crystal & space group & functional & result \\
\hline
ZnGaAlTe4 & I-4 & r²SCAN+rVV10 & EFG V_zz (Zn) 0.097 ×10²¹ V/m²; electric field gradient asymmetry η at the zinc nucleus 0.00; unsigned quadrupole coupling constant (QCC) of Zn 0.287 MHz; highest ν_NQR(Zn) 0.086 MHz; EFG V_zz (Ga) -0.176 ×10²¹ V/m²; electric field gradient asymmetry η at the gallium nucleus 0.00 \\
RbLiTiCl6 & P312, trigonal & r²SCAN+rVV10 & NN Ti–Cl separation 2.35 angstrom; NN Li–Cl separation 2.52 angstrom; NN Rb–Cl separation 3.23 angstrom \\
iodosyl sulfate & C2/c, monoclinic & r²SCAN+rVV10 & sulfur 3p occupation number per atom 1.2; band center ε_3p − E_VBM of occupied S states -6.63 eV; iodine 5p occupation number per atom 3.3; band center ε_5p − E_VBM of occupied I states -3.17 eV; oxygen 2p occupation number per atom 4.8; band center ε_2p − E_VBM of occupied O states -3.48 eV \\
BaRh3Sn2 & P6/mmm, hexagonal & DFT-r2SCAN & V/N 21.1 Å3/atom \\